According to optB88-vdW//rev-vdW-DF2, the reaction CH3CH2OH* → CH3CH2O* + H* on Rh(111) precovered with 1.9 acac per nm² (1.57 nm² cell, acac: acetylacetonate) (remark: not checked against measurements) has a reaction energy at infinite separation of the adsorbed species of 0.19 eV.
According to PBE0-D3(BJ)//ωB97X-D3(BJ), gaseous Nb(iPr)Cl4 (name: tetrachloro(isopropyl)niobium) (remark: not checked against measurements) has an IE_v of 9.59 eV, an adiabatic ionization energy of 8.27 eV, a VEA of 2.32 eV, an electron affinity E(optimized neutral) − E(optimized anion) of 2.66 eV and a VDE of the anion of 2.91 eV.